HSE06 ΔSCF gives a Si atom (bonded to 3 O at 1.62 to 1.65 Å and 1 Si at 2.62 Å; 1.4 Å from the defect's centre; 3.3 Å into the amorphous SiO2 from the interface) at an O vacancy (charge 0; 3.0 Å into the amorphous SiO2 from the interface) in a stack of SiO<sub>2</sub>/Si<sub>0.75</sub>Ge<sub>0.25</sub>(001) strained to Si (remark: atoms' shifts narrowly missed their lab check; one small model of the interface; the alloy is an ordered stand-in; the frozen core made Si's shifts 12% too large in test molecules; includes this model's interface dipole) a Si 2p CLS vs. the mean BE in the defect-free Si<sub>0.75</sub>Ge<sub>0.25</sub> interior of 3.82 eV.
PBEsol ΔSCF on r2SCAN geometries gives a C-on-Si substitution (C<sub>Si</sub>) in beta-silicon nitride (charge -2, atom: Si with 4 N at 1.72 to 1.90 Å and 1 C at 1.94 Å, 1.9 Å from the defect) (remark: such values missed their lab check; the frozen core may make Si's shifts 10 to 20% too large) a Si 2p core-electron binding energy shift (ΔCEBE) relative to the pristine lattice of -1.87 eV.
HSE06 ΔSCF on r2SCAN geometries gives interstitial Li in diamond cubic Si (Fd-3m) (charge +1, atom: Si with 4 Si at 2.34 to 2.40 Å and 1 Li at 2.44 Å, 2.4 Å from the defect) (remark: such values missed their lab check; one k-point can split like atoms by about 0.3 eV; the frozen core may make Si's shifts 10 to 20% too large) a Si 2p core-electron binding energy shift (ΔCEBE) relative to the pristine lattice of 0.51 eV.
PBEsol ΔSCF on HSE06 geometries predicts that a Si atom (bonded to 1 F at 1.59 Å and 3 C at 1.86 to 1.87 Å; bonded to the added F; 0.8 Å into the 4H-SiC from the interface at the Si face (0001) of 4H-SiC) at a Si dangling bond (backed by three C) with added F (charge 0; 0.1 Å into the 4H-SiC from the interface at the Si face (0001) of 4H-SiC) in a stack of SiO2 on the polar faces of 4H-SiC (model 2) (remark: atoms' shifts narrowly missed their lab check; one small model of the interface; the frozen core made Si's shifts 12% too large in test molecules) has a change in the same atom's Si 2p binding energy on introducing the defect of 0.88 eV, a Si 2p binding-energy shift excluding final-state screening, vs. the same atom with no defect of 0.72 eV and a final-state relaxation contribution to the Si 2p BE shift vs. the same atom with no defect of 0.16 eV.
HSE06 ΔSCF gives a Si atom (bonded to 3 N at 1.75 to 1.77 Å and 1 Si at 2.42 Å; 1.8 Å from the defect's centre; 2.2 Å into the amorphous Si3N4 from the interface at the Ga face (0001) of GaN) at an N vacancy (charge -1; 1.5 Å into the amorphous Si3N4 from the interface at the Ga face (0001) of GaN) in a stack of Si<sub>3</sub>N<sub>4</sub> on polar-face GaN (remark: atoms' shifts narrowly missed their lab check; one small model of the interface; a bond of the stack has broken; the frozen core made Si's shifts 12% too large in test molecules) a change in the same atom's Si 2p binding energy on introducing the defect of -1.31 eV.
PBEsol ΔSCF on HSE06 geometries predicts that a Si atom (bonded to 1 H at 1.49 Å and 3 Si at 2.27 to 2.33 Å; 1.2 Å into the Si from the interface) in a stack of SiO<sub>2</sub>-covered Si(001) (model #2) (remark: atoms' shifts narrowly missed their lab check; one small model of the interface; the frozen core made Si's shifts 12% too large in test molecules) has a Si 2p chemical shift from the average binding energy in the bulk-like region of the elemental Si of -0.05 eV, a Si 2p binding-energy shift in the initial-state approximation, referenced to the mean line inside the silicon of -0.42 eV and a final-state term of ΔE<sub>B</sub>(Si 2p) relative to the mean line in the Si interior of 0.37 eV.
r2SCAN ΔSCF on HSE06 geometries predicts that a Si atom (bonded to 4 Si at 2.36 to 2.51 Å; 4.2 Å from the defect's centre; 8.1 Å into the Si from the interface) at interstitial H (charge -1; 8.1 Å into the Si from the interface) in a stack of Si<sub>3</sub>N<sub>4</sub> on (001)-oriented Si (remark: atoms' shifts narrowly missed their lab check; one small model of the interface; the frozen core made Si's shifts 12% too large in test molecules) has a Si 2p core-level shift relative to the mean binding energy inside defect-free Si of -0.72 eV.
PBEsol ΔSCF on r2SCAN geometries gives the H-Si pair (H<sub>i</sub>–Si<sub>Ga</sub>) in wurtzite gallium nitride (charge 0, atom: Si with 1 H at 1.59 Å and 4 N at 1.82 to 1.93 Å, part of the defect) (remark: such values missed their lab check; the frozen core may make Si's shifts 10 to 20% too large) a ΔE<sub>B</sub>(Si 2p) relative to Si_Ga (q = +1) of -0.79 eV.